Computed values

We ran DFT (r2SCAN) on Na2InSbIBr5 in P1 (remark: doubtful) and found that its effective mass of electrons is 0.70 m_e.
We ran DFT (PBEsol) on Sc6Ir3Ni2Pd in Cmmm and found that its average volume per atom is 16.1 Å^3/atom.
We ran PET-OMat-S (machine-learned potential) on TaNb3C2As2 in P3m1 (in the TaNb3C2P2 lattice) and found that its min. optical phonon freq. at Γ (imag. as negative) is 110.1 1/cm.
We ran hybrid DFT (HSE06) on BaVNiP2 in I-4m2 and found that its calculated bandgap energy is 0.00 eV.
We ran DFT (PBEsol) on HfTi2Pt4Bi4 in I-42m and found that its formation energy from the elements is -0.53 eV per atom.
We ran DFT (r2SCAN) on AgNaSn2Cl6 in R3 and found that its static ε_r is 8.3.
We ran DFT (PBEsol) on In2Ga3As3Sb2 in R3m and found that its average volume per atom is 27.2 Å^3/atom.
When Hf2CB in I41/amd is calculated with SevenNet-l3i5 (machine-learned potential) (remark: without LO-TO splitting), the maximum zone-center phonon frequency (no LO-TO splitting) is 541 1/cm.
When V2FeNi9 in Immm is calculated with N12, the magnetic moment per atom is 0.28 μB/atom.
When Ba2YK5S6 in C2/m is calculated with DFT (r2SCAN), the average volume per atom is 34.5 Å^3/atom.
We ran sX-LDA on zinc-blende BeS in F-43m (-1% equibiaxial strain in (110)) (remark: without LO-TO splitting) and found that its maximum zone-center phonon frequency (no LO-TO splitting) is 613 1/cm.
We ran MS-B86bl on Y2RuNi in P4/mmm (remark: doubtful) and found that its mean magnitude of the group velocity on the Fermi surface is 4.435 10⁵ m/s.